Computed values

Crystal; Space group; System; Method; Lowest ω_opt(Γ) (< 0 if imaginary) [cm-1]
C2H4O2SSe; Pc; -; HSE06+D3(BJ); 35.57
ordered Al0.8Ga0.2N; I-4m2; -; DFT (PBEsol); 161.3
Ir4AgCu; Amm2; -; PET-OMat-S (machine-learned potential); 90.55
Nb2Mn3Pt; P63/mmc; -; PET-OMat-S (machine-learned potential); 74.17
YScIn2N4; R3m; -; MACE-MPA-0 (machine-learned potential); 49.13
ordered Mg0.25Zn0.75O; Pm; +1.5% uniaxial strain along [001], other dimensions held; DFT (PBEsol); 91.85
Ir4P4Se3S; R3; -; PET-OMat-S (machine-learned potential); 120.2
C16H20S2; P-1; -; r2SCAN+D3(BJ); 48.24